## Cp(ads) → cyclo[CCHCHCHCH](ads) + H(ads) on the Ru(10-15) surface
RPBE//rev-vdW-DF2 results
remark: not checked against measurements
ΔE of reaction with adsorbates at infinite separation: -0.02 eV